Relaxed structures from a DFT study of these cases:
- an O vacancy with added H near the interface of orthorhombic Hf0.5Zr0.5O2(100) on amorphous SiO2
- an O vacancy near the interface of orthorhombic Hf0.5Zr0.5O2(100) on amorphous SiO2

They can include metastable forms and reference structures, such as a clean host or a free molecule. Learned potentials proposed many of the starting structures, and made any amorphous part.

A periodic cell (HHf25O173Si37Zr25, charge +1), relaxed in r2SCAN:
261
Lattice="11.3069 0 0 0.0483 11.343 0 0 0 25.8547" pbc="T T T"
O 9.67 8.028 0
O 11.185 10.315 0.024
O 6.747 1.059 0.143
O 2.842 6.026 0.238
O 4.933 7.659 0.249
O 7.248 8.843 0.25
O 9.312 1.888 0.263
O 0.285 6.775 0.348
O 4.85 4.057 0.384
O 2.44 10.949 0.385
Zr 2.445 1.887 0.931
Zr 9.128 4.124 0.879
Hf 1.048 4.952 0.878
Hf 3.543 9.34 1.09
Zr 4.683 5.804 1.203
Zr 11.303 8.643 1.165
Zr 6.863 10.701 1.263
Hf 10.49 0.644 1.434
Hf 5.934 2.755 1.367
Hf 8.239 7.418 1.398
O 8.822 10.749 1.739
O 4.266 1.589 1.762
O 10.921 3.678 1.794
O 6.608 6.168 1.855
O 1.851 8.45 1.897
O 7.76 3.32 2.415
O 2.072 3.523 2.401
O 5.362 10.154 2.433
O 0.971 1.15 2.462
O 8.955 5.615 2.526
O 9.939 7.944 2.554
O 6.513 1.058 2.731
O 4.155 8.049 2.716
O 11.072 10.265 2.676
O 3.527 5.69 2.829
O 5.364 3.939 3.031
O 0.782 6.105 2.956
O 7.491 8.675 2.964
O 3.03 10.754 3.028
O 9.812 1.619 3.121
Zr 4.621 0.564 3.619
Zr 0.286 2.891 3.614
Zr 7.189 5.023 3.579
Zr 2.424 7.368 3.645
Zr 9.302 9.718 3.717
H 4.997 6.285 3.793
Hf 7.979 1.796 4.032
Hf 10.346 6.318 3.999
Hf 5.656 8.72 3.97
Hf 1.278 10.926 3.986
Hf 3.447 4.083 4.064
O 5.751 6.482 4.393
O 3.478 2.002 4.454
O 10.313 4.259 4.493
O 1.276 8.832 4.518
O 8.076 11.088 4.521
O 0.515 1.319 5.034
O 9.588 8.114 5.05
O 5.052 10.393 5.048
O 7.324 3.554 5.053
O 1.678 3.584 5.228
O 2.755 5.841 5.178
O 8.433 5.866 5.163
O 6.191 1.319 5.334
O 4.005 8.081 5.299
O 10.723 10.409 5.264
O 4.677 4.271 5.739
O 0.18 6.537 5.712
O 6.929 8.792 5.668
O 2.466 11.098 5.733
O 9.173 2.027 5.769
Zr 2.308 1.823 6.31
Zr 9.089 4.109 6.3
Zr 0.08 8.659 6.284
Zr 6.849 10.923 6.317
Zr 4.532 6.369 6.418
Hf 10.375 0.65 6.623
Hf 8.14 7.46 6.589
Hf 3.64 9.694 6.626
Hf 5.868 2.915 6.678
Hf 1.351 5.154 6.68
O 1.935 8.55 7.134
O 4.143 1.752 7.187
O 10.925 4.002 7.162
O 8.687 10.833 7.16
O 0.831 1.145 7.615
O 9.912 7.966 7.648
O 7.645 3.431 7.737
O 3.134 5.658 7.748
O 5.405 10.232 7.663
O 8.707 5.745 7.816
O 11.046 10.235 7.831
O 1.979 3.409 7.941
O 4.274 7.976 7.881
O 6.533 1.164 7.977
O 7.521 8.56 8.307
O 9.771 1.745 8.432
O 5.23 3.962 8.431
O 0.741 6.276 8.356
O 3.063 10.819 8.385
Zr 6.929 5.216 8.926
Zr 2.485 7.456 8.925
Zr 9.224 9.757 8.898
Zr 4.75 0.654 8.982
Zr 0.166 2.898 8.972
Hf 10.188 6.439 9.189
Hf 1.218 10.852 9.167
Hf 5.713 8.712 9.288
Hf 7.936 1.933 9.369
Hf 3.408 4.045 9.382
O 5.683 6.608 9.629
O 1.192 8.794 9.653
O 10.282 4.37 9.807
O 3.514 1.977 9.993
O 8.261 11.278 9.956
O 0.619 1.233 10.134
O 9.6 8.174 10.237
O 2.711 5.84 10.282
O 5.153 10.469 10.259
O 7.297 3.705 10.429
O 8.408 5.991 10.407
O 10.706 10.403 10.377
O 3.894 8.214 10.544
O 6.176 1.466 10.634
O 1.592 3.564 10.639
O 7.023 8.954 10.927
O 11.297 6.562 11.019
O 9.171 2.215 11.15
O 4.657 4.312 11.057
O 2.251 10.851 11.135
Zr 2.176 1.568 11.545
Zr 9.034 4.296 11.514
Zr 4.441 6.418 11.466
Zr 0.133 8.686 11.469
Hf 10.014 0.432 11.697
Zr 6.743 10.969 11.691
Hf 8.242 7.577 11.845
Hf 1.223 5.291 11.877
Hf 5.904 3.058 12.133
O 6.379 6.414 12.141
O 1.839 8.23 12.278
Hf 3.36 9.525 12.327
O 10.864 4.006 12.526
O 0.274 1.497 12.644
O 8.473 11.117 12.591
O 3.01 5.822 12.857
O 9.891 8.205 12.896
O 3.485 0.996 12.973
O 8.774 5.832 13.005
O 10.986 10.345 12.967
O 6.098 1.279 13.149
O 5.178 10.398 13.104
O 7.45 3.832 13.243
O 4.611 7.774 13.186
O 1.897 3.294 13.278
Si 0.281 2.894 13.439
O 7.289 8.325 13.524
O 4.532 3.432 13.589
Si 6.106 7.274 13.568
Si 4.807 0.515 13.8
O 0.797 5.872 13.795
Si 10.338 9.294 14.043
Si 7.809 5.179 14.164
O 2.697 9.875 14.175
Si 2.278 6.133 14.349
Si 3.162 3.516 14.404
O 6.481 6.054 14.61
O 0.312 8.717 14.826
O 11.054 2.709 14.9
O 9.206 9.613 15.149
O 2.884 4.891 15.198
O 2.55 7.455 15.205
Si 1.879 8.936 15.192
O 4.768 0.679 15.422
O 2.852 2.343 15.48
O 8.685 4.997 15.501
O 0.365 0.291 15.989
Si 11.064 1.765 16.215
Si 4.096 1.833 16.379
O 5.033 3.168 16.544
O 9.526 7.357 16.453
O 9.504 1.572 16.588
Si 9.218 8.945 16.647
Si 9.409 5.772 16.743
O 1.799 9.551 16.704
O 10.797 4.997 17.061
Si 0.561 10.49 17.158
O 0.536 2.616 17.347
O 7.483 3.082 17.29
O 7.795 9.139 17.448
O 10.464 9.68 17.404
Si 6.031 3.59 17.749
Si 8.672 2.162 17.838
O 3.673 1.385 17.881
Si 11.06 3.798 18.137
O 8.632 5.583 18.131
O 6.095 5.162 18.165
O 0.888 11.3 18.52
O 8.034 0.928 18.648
O 9.702 3.082 18.701
Si 7.072 8.912 18.915
O 5.568 2.743 19.045
Si 7.334 5.812 19.028
O 5.454 9.047 19.19
Si 4.261 1.841 19.342
O 7.307 7.382 19.337
O 0.622 4.32 19.367
O 1.234 6.902 19.699
O 7.772 9.967 19.922
Si 8.422 0.076 19.96
Si 0.292 10.943 19.98
O 4.73 0.533 20.141
O 0.498 9.364 20.132
O 10.049 11.274 20.052
O 3.292 2.658 20.374
O 7.476 5.059 20.446
Si 1.138 5.434 20.381
O 3.056 8.744 20.371
Si 1.531 8.235 20.576
Si 4.659 8.787 20.602
O 2.617 5.101 20.907
O 0.961 0.442 21.138
O 7.967 0.922 21.235
O 5.07 4.385 21.171
Si 3.565 3.912 21.397
O 5.119 7.43 21.371
Si 4.686 0.154 21.718
Si 6.562 4.622 21.701
O 0.187 5.517 21.698
O 5.034 9.922 21.704
O 1.135 7.921 22.124
O 7.172 3.259 22.295
O 3.255 0.437 22.354
Si 7.224 1.661 22.424
Si 1.684 0.662 22.544
O 5.749 1.023 22.571
O 6.461 5.77 22.849
Si 0.466 6.626 22.848
Si 5.421 7.015 22.908
O 3.387 3.674 23
O 1.387 2.145 23.129
O 4.068 6.661 23.72
O 10.402 6.826 23.677
O 1.236 10.94 23.675
O 8.103 1.396 23.767
O 6.131 8.222 23.754
O 1.586 6.2 23.928
Si 2.511 2.856 24.09
Si 2.799 6.953 24.714
O 3.302 1.741 24.943
O 2.626 8.482 25.206
Si 7.935 1.9 25.261
Si 10.164 6.481 25.253
Si 5.858 8.687 25.257
Si 1.146 11.138 25.256
O 1.876 3.609 25.437
O 10.661 4.803 25.456
O 7.435 3.403 25.631
O 5.189 10.109 25.658
O 0.606 1.266 25.787
O 8.627 5.928 25.792

A periodic cell (HHf25O173Si37Zr25, charge +1), relaxed in r2SCAN:
261
Lattice="11.3069 0 0 0.0483 11.343 0 0 0 25.8547" pbc="T T T"
O 9.681 8.001 0.001
O 11.186 10.284 0.022
O 6.724 1.079 0.152
O 2.862 6.016 0.181
O 4.932 7.661 0.228
O 9.3 1.886 0.28
O 0.324 6.773 0.323
O 7.254 8.836 0.261
O 4.87 4.121 0.429
O 2.446 10.925 0.367
Zr 2.431 1.853 0.938
Zr 9.113 4.122 0.932
Hf 1.079 4.965 0.919
Hf 3.552 9.305 1.056
Zr 11.308 8.614 1.168
Zr 4.639 5.858 1.296
Zr 6.833 10.702 1.254
Hf 10.474 0.617 1.417
Hf 5.918 2.781 1.363
Hf 8.24 7.406 1.402
O 8.801 10.738 1.732
O 4.259 1.591 1.77
O 10.919 3.681 1.815
O 6.583 6.218 1.894
O 1.868 8.438 1.892
O 7.701 3.327 2.428
O 2.043 3.43 2.441
O 5.338 10.085 2.405
O 0.948 1.1 2.452
O 8.905 5.614 2.575
O 9.934 7.93 2.55
O 6.495 1.026 2.736
O 3.256 5.595 2.71
O 4.177 7.918 2.664
O 11.052 10.242 2.669
O 0.725 6.108 2.943
O 5.308 4.008 3.047
O 7.503 8.661 2.987
O 3.02 10.721 3.016
O 9.799 1.614 3.105
Zr 4.602 0.513 3.601
Zr 0.278 2.863 3.606
Zr 7.074 5.12 3.647
Zr 2.436 7.331 3.626
Zr 9.283 9.707 3.699
Hf 7.969 1.81 3.998
Hf 3.442 4.079 4.04
Hf 10.326 6.298 4
Hf 5.658 8.595 3.962
Hf 1.264 10.893 3.966
O 3.495 1.986 4.452
O 10.328 4.237 4.507
O 1.254 8.803 4.497
O 8.096 11.098 4.52
O 5.857 6.526 4.565
O 0.511 1.289 5.024
O 9.587 8.1 5.047
O 5.072 10.345 5.024
O 7.307 3.552 5.054
O 1.683 3.562 5.244
O 2.777 5.817 5.172
O 8.477 5.837 5.212
O 6.19 1.302 5.317
O 3.949 8.089 5.256
O 10.721 10.389 5.258
O 0.196 6.522 5.719
O 6.946 8.813 5.693
O 2.472 11.08 5.712
O 9.162 2.02 5.761
O 4.677 4.243 5.791
Zr 2.313 1.798 6.286
Zr 9.098 4.093 6.285
Zr 4.598 6.362 6.309
Zr 0.094 8.641 6.26
Zr 6.857 10.893 6.283
Hf 10.373 0.63 6.588
Hf 5.899 2.861 6.613
Hf 8.163 7.456 6.561
Hf 3.66 9.683 6.595
Hf 1.376 5.141 6.668
O 1.946 8.546 7.127
O 4.145 1.729 7.164
O 10.931 4.005 7.164
O 8.681 10.823 7.163
O 0.817 1.135 7.597
O 9.922 7.971 7.642
O 7.613 3.462 7.746
O 5.41 10.235 7.658
O 3.188 5.618 7.773
O 8.756 5.757 7.82
O 4.306 7.966 7.837
O 11.044 10.23 7.823
O 6.524 1.179 7.977
O 1.956 3.393 7.951
O 7.53 8.518 8.32
O 9.754 1.752 8.412
O 0.775 6.267 8.358
O 3.058 10.809 8.372
O 5.223 3.816 8.567
Zr 0.126 2.89 8.948
Zr 7.024 5.308 8.913
Zr 2.517 7.465 8.886
Zr 9.224 9.754 8.886
Zr 4.722 0.642 8.956
Hf 1.209 10.853 9.145
Hf 10.228 6.458 9.183
H 5.575 3.334 9.336
Hf 5.716 8.709 9.273
Hf 7.941 1.937 9.356
Hf 3.238 4.094 9.428
O 5.685 6.6 9.643
O 1.201 8.788 9.645
O 10.269 4.378 9.802
O 3.485 1.981 9.982
O 8.259 11.294 9.952
O 0.619 1.239 10.119
O 9.616 8.188 10.235
O 5.159 10.474 10.246
O 2.67 5.884 10.321
O 7.27 3.74 10.405
O 8.424 6.022 10.401
O 10.705 10.416 10.365
O 3.905 8.216 10.526
O 6.149 1.509 10.62
O 1.571 3.595 10.643
O 7.029 8.972 10.924
O 11.281 6.572 11.036
O 9.157 2.233 11.142
O 4.615 4.302 11.053
O 2.249 10.848 11.137
Zr 2.175 1.554 11.536
Zr 9.028 4.31 11.506
Zr 4.444 6.422 11.463
Zr 0.141 8.704 11.457
Hf 10.005 0.441 11.686
Zr 6.736 10.988 11.671
Hf 8.251 7.603 11.847
Hf 1.21 5.331 11.92
O 6.382 6.42 12.141
Hf 5.884 3.079 12.169
O 1.843 8.224 12.275
Hf 3.363 9.517 12.32
O 10.857 4.03 12.531
O 0.267 1.517 12.624
O 8.465 11.13 12.58
O 3.019 5.833 12.884
O 9.901 8.221 12.893
O 3.486 1.026 12.972
O 8.773 5.846 12.996
O 10.987 10.363 12.956
O 6.093 1.293 13.149
O 5.173 10.414 13.087
O 7.448 3.849 13.243
O 4.618 7.789 13.174
O 1.887 3.316 13.288
Si 0.274 2.906 13.432
O 7.292 8.337 13.521
O 4.527 3.46 13.613
Si 6.11 7.285 13.564
Si 4.801 0.522 13.799
O 0.8 5.904 13.828
Si 10.35 9.312 14.038
Si 7.814 5.196 14.163
O 2.706 9.888 14.166
Si 3.148 3.531 14.421
Si 2.289 6.152 14.375
O 6.484 6.07 14.61
O 0.325 8.738 14.818
O 11.028 2.71 14.884
O 9.214 9.628 15.141
O 2.875 4.902 15.225
O 2.567 7.48 15.22
Si 1.889 8.959 15.195
O 4.76 0.681 15.419
O 2.849 2.349 15.486
O 8.693 5.011 15.495
O 0.36 0.303 15.973
Si 11.057 1.774 16.207
Si 4.094 1.836 16.385
O 9.527 7.372 16.448
O 5.04 3.163 16.542
O 9.503 1.576 16.599
Si 9.22 8.961 16.64
Si 9.415 5.787 16.739
O 1.804 9.58 16.703
O 10.806 5.018 17.054
Si 0.558 10.513 17.153
O 0.542 2.636 17.321
O 7.488 3.084 17.305
O 7.794 9.158 17.433
O 10.466 9.694 17.397
Si 6.032 3.59 17.753
O 3.67 1.393 17.887
Si 8.684 2.173 17.855
Si 11.077 3.814 18.125
O 8.633 5.586 18.121
O 6.093 5.166 18.152
O 0.823 0 18.506
O 8.055 0.943 18.676
O 9.722 3.099 18.7
Si 7.076 8.923 18.902
O 5.562 2.749 19.049
Si 7.332 5.817 19.015
O 5.46 9.067 19.184
O 0.657 4.331 19.343
O 7.307 7.389 19.308
Si 4.256 1.848 19.352
O 1.266 6.909 19.691
O 7.791 9.962 19.913
Si 8.438 0.07 19.977
Si 0.31 10.959 19.975
O 4.723 0.536 20.145
O 0.544 9.381 20.085
O 10.064 11.266 20.077
O 3.292 2.661 20.39
O 7.471 5.064 20.431
Si 1.155 5.442 20.372
O 3.079 8.739 20.407
Si 1.545 8.243 20.574
Si 4.685 8.796 20.607
O 2.626 5.105 20.919
O 0.985 0.453 21.133
O 5.077 4.374 21.19
O 7.973 0.892 21.262
Si 3.568 3.914 21.418
O 5.179 7.44 21.352
Si 4.693 0.159 21.725
Si 6.576 4.619 21.697
O 0.18 5.525 21.668
O 5.066 9.931 21.706
O 1.086 7.94 22.106
O 7.204 3.258 22.275
O 3.262 0.422 22.369
Si 7.231 1.662 22.432
Si 1.692 0.66 22.551
O 5.745 1.048 22.57
O 6.487 5.766 22.843
Si 0.453 6.624 22.831
Si 5.455 7.017 22.893
O 3.383 3.68 23.02
O 1.398 2.138 23.146
O 4.08 6.682 23.667
O 10.397 6.786 23.68
O 6.169 8.214 23.749
O 1.228 10.927 23.664
O 8.096 1.401 23.783
O 1.601 6.202 23.878
Si 2.515 2.856 24.114
Si 2.814 6.945 24.673
O 3.317 1.743 24.957
O 2.636 8.475 25.175
Si 5.877 8.679 25.248
Si 1.142 11.111 25.248
Si 7.923 1.911 25.276
Si 10.179 6.453 25.263
O 1.874 3.592 25.471
O 10.672 4.797 25.505
O 7.432 3.414 25.642
O 5.207 10.108 25.629
O 0.598 1.237 25.778
O 8.631 5.909 25.819

A periodic cell (HHf25O173Si37Zr25, net moment 1 μB), relaxed in r2SCAN:
261
Lattice="11.3069 0 0 0.0483 11.343 0 0 0 25.8547" pbc="T T T"
O 9.683 8.031 0.004
O 11.197 10.303 0.032
O 6.754 1.053 0.142
O 2.852 6.021 0.235
O 4.944 7.65 0.248
O 7.259 8.848 0.238
O 9.322 1.887 0.256
O 0.302 6.782 0.343
O 4.865 4.07 0.373
O 2.448 10.95 0.387
Zr 2.439 1.887 0.94
Zr 9.133 4.13 0.876
Hf 1.055 4.96 0.899
Hf 3.552 9.348 1.118
Zr 4.69 5.804 1.222
Zr 11.318 8.638 1.186
Zr 6.869 10.697 1.275
Hf 10.491 0.641 1.44
Hf 5.934 2.761 1.364
Hf 8.246 7.425 1.397
O 8.826 10.757 1.735
O 4.267 1.595 1.753
O 10.922 3.681 1.789
O 6.618 6.177 1.855
O 1.867 8.448 1.905
O 7.762 3.323 2.405
O 2.065 3.52 2.392
O 5.358 10.153 2.437
O 0.974 1.147 2.458
O 8.966 5.617 2.512
O 9.939 7.945 2.554
O 6.513 1.062 2.727
O 4.174 8.032 2.718
O 11.067 10.265 2.684
O 3.506 5.685 2.825
O 7.489 8.692 2.943
O 5.364 3.956 3.014
O 0.783 6.105 2.951
O 3.034 10.747 3.018
O 9.816 1.629 3.112
Zr 4.625 0.572 3.622
Zr 0.278 2.892 3.62
Zr 7.205 5.029 3.574
Zr 2.451 7.365 3.682
Zr 9.295 9.715 3.733
H 5.008 6.276 3.818
Hf 7.982 1.81 4.035
Hf 10.353 6.321 4.005
Hf 5.654 8.727 3.991
Hf 1.283 10.921 3.99
Hf 3.435 4.085 4.068
O 3.452 1.993 4.428
O 5.771 6.467 4.407
O 10.303 4.261 4.487
O 1.279 8.831 4.515
O 8.095 11.119 4.514
O 0.514 1.315 5.025
O 9.607 8.11 5.04
O 5.059 10.411 5.043
O 7.33 3.567 5.051
O 8.43 5.885 5.149
O 1.667 3.586 5.223
O 2.762 5.846 5.187
O 6.194 1.341 5.323
O 4.032 8.094 5.295
O 10.725 10.409 5.267
O 6.999 8.862 5.624
O 4.633 4.217 5.734
O 0.189 6.528 5.711
O 2.466 11.091 5.729
O 9.178 2.037 5.766
Zr 2.313 1.817 6.305
Zr 9.08 4.129 6.305
Zr 0.074 8.653 6.284
Zr 6.851 10.948 6.312
Zr 4.639 6.305 6.46
Hf 10.372 0.655 6.619
Hf 8.102 7.476 6.596
Hf 3.641 9.671 6.622
Hf 5.876 2.94 6.694
Hf 1.378 5.154 6.687
O 1.92 8.548 7.131
O 4.142 1.724 7.165
O 10.927 4 7.157
O 8.692 10.848 7.16
O 0.832 1.142 7.605
O 9.901 7.968 7.647
O 5.407 10.221 7.642
O 7.681 3.399 7.764
O 3.155 5.639 7.787
O 8.708 5.742 7.799
O 11.05 10.233 7.829
O 1.98 3.398 7.94
O 4.227 7.997 7.914
O 6.537 1.153 7.974
O 7.529 8.593 8.313
O 9.777 1.729 8.441
O 0.736 6.272 8.351
O 3.062 10.821 8.384
O 5.214 3.844 8.491
Zr 6.898 5.201 8.872
Zr 2.48 7.442 8.924
Zr 9.232 9.768 8.888
Zr 4.743 0.66 8.964
Zr 0.159 2.895 8.961
Hf 10.175 6.441 9.178
Hf 1.222 10.848 9.16
Hf 5.706 8.698 9.261
Hf 7.93 1.938 9.371
Hf 3.395 4.039 9.393
O 5.636 6.579 9.61
O 1.193 8.793 9.658
O 10.277 4.371 9.8
O 3.499 1.958 10.002
O 8.272 11.279 9.972
O 0.627 1.229 10.126
O 9.596 8.182 10.236
O 5.165 10.465 10.228
O 2.694 5.842 10.305
O 7.285 3.708 10.445
O 8.407 6.001 10.395
O 10.709 10.405 10.375
O 6.173 1.462 10.632
O 1.581 3.562 10.642
O 3.891 8.215 10.575
O 7.005 8.942 10.932
O 11.287 6.563 11.015
O 9.17 2.22 11.146
O 4.634 4.305 11.082
O 2.249 10.841 11.145
Zr 2.167 1.561 11.541
Zr 9.023 4.305 11.496
Zr 4.434 6.413 11.47
Zr 0.125 8.688 11.46
Hf 9.989 0.429 11.686
Zr 6.733 10.959 11.674
Hf 8.237 7.577 11.832
Hf 1.213 5.295 11.873
Hf 5.902 3.057 12.122
O 6.377 6.413 12.137
O 1.818 8.225 12.298
Hf 3.348 9.508 12.324
O 10.854 4.011 12.523
O 0.255 1.497 12.638
O 8.459 11.112 12.595
O 2.998 5.821 12.867
O 9.885 8.203 12.896
O 3.469 1.003 12.986
O 8.769 5.832 13
O 10.975 10.348 12.965
O 6.089 1.276 13.143
O 5.16 10.397 13.091
O 7.446 3.826 13.249
O 4.607 7.762 13.205
O 1.889 3.29 13.277
Si 0.271 2.895 13.426
O 7.288 8.319 13.528
O 4.533 3.43 13.602
Si 6.106 7.269 13.567
Si 4.796 0.514 13.79
O 0.782 5.869 13.801
Si 10.329 9.297 14.034
Si 7.808 5.174 14.156
O 2.695 9.867 14.186
Si 3.155 3.515 14.398
Si 2.263 6.128 14.353
O 6.482 6.048 14.61
O 0.296 8.729 14.838
O 11.054 2.716 14.895
O 9.196 9.617 15.145
O 2.869 4.885 15.202
O 2.526 7.447 15.222
Si 1.868 8.933 15.195
O 4.766 0.676 15.418
O 2.848 2.346 15.485
O 8.687 4.999 15.498
O 0.366 0.298 15.988
Si 11.07 1.774 16.207
Si 4.095 1.831 16.371
O 5.037 3.163 16.546
O 9.521 7.362 16.461
O 9.51 1.58 16.587
Si 9.212 8.951 16.639
Si 9.406 5.775 16.736
O 1.786 9.55 16.712
O 10.797 5.006 17.064
Si 0.551 10.496 17.155
O 0.539 2.625 17.343
O 7.487 3.081 17.299
O 7.787 9.144 17.443
O 10.45 9.693 17.405
Si 8.681 2.165 17.84
Si 6.031 3.586 17.75
O 3.675 1.385 17.879
Si 11.064 3.805 18.135
O 8.629 5.58 18.126
O 6.092 5.158 18.166
O 0.87 11.314 18.518
O 8.052 0.924 18.648
O 9.709 3.085 18.705
Si 7.071 8.913 18.909
O 5.571 2.739 19.048
Si 7.333 5.811 19.024
O 5.454 9.049 19.19
Si 4.26 1.84 19.339
O 7.307 7.382 19.328
O 0.626 4.327 19.366
O 1.248 6.904 19.697
O 7.774 9.964 19.919
Si 8.425 0.073 19.965
Si 0.294 10.945 19.982
O 4.726 0.531 20.139
O 0.509 9.365 20.113
O 10.049 11.265 20.08
O 3.295 2.657 20.374
O 7.476 5.062 20.444
Si 1.146 5.438 20.382
O 3.063 8.751 20.379
Si 1.538 8.24 20.574
Si 4.667 8.791 20.607
O 2.626 5.101 20.901
O 0.968 0.437 21.141
O 7.956 0.922 21.233
O 5.074 4.379 21.177
Si 3.567 3.91 21.402
O 5.129 7.434 21.371
Si 4.687 0.158 21.718
Si 6.566 4.625 21.704
O 0.197 5.525 21.697
O 5.049 9.928 21.703
O 1.129 7.933 22.117
O 7.184 3.264 22.292
O 3.255 0.429 22.353
Si 7.225 1.665 22.427
Si 1.685 0.66 22.552
O 5.743 1.038 22.567
O 6.468 5.775 22.846
Si 0.474 6.634 22.852
Si 5.427 7.019 22.913
O 3.382 3.674 23.001
O 1.388 2.146 23.126
O 4.073 6.661 23.714
O 10.41 6.831 23.677
O 1.237 10.938 23.679
O 8.104 1.393 23.765
O 6.131 8.23 23.754
O 1.601 6.212 23.92
Si 2.507 2.858 24.099
Si 2.81 6.957 24.723
O 3.299 1.74 24.94
O 2.641 8.486 25.207
Si 7.94 1.896 25.265
Si 10.175 6.487 25.257
Si 5.861 8.687 25.264
Si 1.152 11.132 25.264
O 1.873 3.612 25.441
O 10.672 4.813 25.459
O 7.442 3.4 25.622
O 5.191 10.108 25.665
O 0.608 1.26 25.783
O 8.632 5.934 25.782
